amorphous Ga-Zn oxide (Ga:Zn = 1:2), O atom (bonded to 2 Ga and 1 Zn at 1.87 to 2.04 Å), defect-free, quenched sample 3
functional: LAK on r2SCAN geometries
remark: such values missed their lab check; a learned potential made the glass
NQCC C_Q for ¹⁷O: 4.35 MHz

rutile stannic oxide (P42/mnm), substitutional copper impurity at the tin site, charge 0, spin 3/2, about C2v symmetry, nucleus: Cu with 6 O at 1.92 to 2.08 Å, part of the defect and with the most spin
functional: r2SCAN on HSE06 geometries
remark: not checked against measurements; the ground state is unsure
⁶³Cu NQCC (eQV_zz/h): -2.92 MHz

2H-MoTe2 (P63/mmc) with S on 1% of the Te sites (2.6×10²⁰ cm⁻³), bulk layered crystal, periodic array of neutral dopants, at the undoped r2SCAN+rVV10 lattice, no spin-orbit coupling
functional: TASK on r2SCAN+rVV10 geometries
remark: not checked against measurements
change in VBM energy due to doping, with the host atom cores as reference: 0.010 eV
VBM spectral weight: 99 %
projection of the VBM state onto S: 0.5 %
EC(doped) − EC(undoped) with the host cores aligned: 0.007 eV
spectral weight retained by the conduction band edge: 99 %
projection of the CBM state onto S: 0.2 %

β-Si3N4(0001) with 6.0 NH2 and 6.0 NH per nm², Si atom (in a molecule with no bond to the surface; bonded to 3 O and C) of intact adsorbed (3-aminopropyl)triethoxysilane, coverage 0.67 per nm²
functional: r2SCAN ΔSCF on r2SCAN+rVV10 geometries
remark: its lab check passed, but had no case like this
Si 2p3/2 binding energy (referenced to the vacuum level of the adsorbate-free surface, calibrated to one measured line): 106.26 eV
ΔBE(Si 2p3/2) vs. the substrate peak: 1.59 eV
initial-state contribution to the Si 2p3/2 core-level shift relative to the substrate peak: 0.80 eV
final-state (screening) contribution to the Si 2p3/2 binding energy shift from the substrate line: 0.79 eV